Calculated properties

| Compound | Space group | Theory | Remark | Electron effective mass m* [m₀] |
|---|---|---|---|---|
| orthorhombic TiMnSn₂O₈ | No. 71 | MS-B86bl | - | 0.42 |
| orthorhombic SrSnO₂ | No. 59 | r2SCAN | doubtful | 0.67 |
| monoclinic ordered BeSiP₁.₅As₀.₅ | No. 5 | HSE06 | - | 0.32 |
| ZrTeHI | R3m | r2SCAN+D3(BJ) | - | 0.66 |
| InGa3TeSe3 | Cm | HSE06+D3(BJ) | - | 0.14 |
| lithium niobate-type MgTiO₃ | - | optB88-vdW | doubtful | 1.99 |
| Na2LiInI4 | I4/mmm | SCAN | - | 0.25 |
| monoclinic ZrSn₂S₄Se₂ | No. 8 | HSE06+D3(BJ) | - | 0.48 |
| monoclinic GaBP₂ | No. 8 | PBEsol | - | 0.31 |
| rhombohedral Sn₃H₁₂GaN | No. 160 | vdW-DF2 | - | 0.51 |
| triclinic NaScGeBr₃Cl₃ | No. 1 | MVS | doubtful | 7.12 |
| rhombohedral SrSc₂HfO₆ | No. 146 | HISS | - | 1.05 |
| trigonal AlAsGeSe | No. 156 | mTASK | doubtful | 0.53 |
| tetragonal CsTaAs₂ | No. 122 | rSCAN | doubtful: the gap is so narrow that the bands may be inverted | 0.34 |
| orthorhombic ordered Ba₀.₂₅Sr₀.₅Ca₀.₂₅Se | No. 65 | PBEsol | doubtful | 0.39 |
| rhombohedral LiInS₂ | No. 160 | r2SCAN | - | 0.21 |
| rhombohedral BaS₂O₆ | No. 146 | rVV10 | - | 1.16 |
| rhombohedral KIBr₂ | No. 166 | r2SCAN | - | 0.72 |
| rhombohedral ordered GeS₀.₃₇₅Se₀.₁₂₅Te₀.₅ | No. 166 | HSE06 | - | 0.09 |
| hexagonal RbNbS₂ | No. 187 | PBEsol | - | 0.78 |
| tetragonal Rb₂TeO₄ | No. 139 | r2SCAN | - | 0.70 |
| cubic NbRhPb | No. 216 | PBEsol | - | 0.21 |
| tetragonal Li₄CaN₂ | No. 141 | PBEsol | - | 0.30 |
| tetragonal ZrSi₄C₅ | No. 82 | r2SCAN | - | 0.93 |
| rhombohedral NaGeAs | No. 160 | MS1 | - | 0.26 |
| tetragonal Zr₃Pd₄Sb₄ | No. 121 | HSE06 | - | 0.42 |
| CsLiZnSe2 | I-4m2 | LDA | - | 0.18 |
| monoclinic Hg₃TeS₂ | No. 5 | TM | - | 0.61 |
| tetragonal ordered RbBa₀.₅Sr₀.₅Sb | No. 115 | r2SCAN | - | 0.23 |
| trigonal GeInSbSe | No. 156 | r2SCAN+D3(BJ) | doubtful | 0.12 |
| orthorhombic Sr₃AsBi | No. 59 | PBEsol | - | 0.11 |
| orthorhombic Rb₂PbBrI₃ | No. 71 | r2SCAN+SOC | - | 0.20 |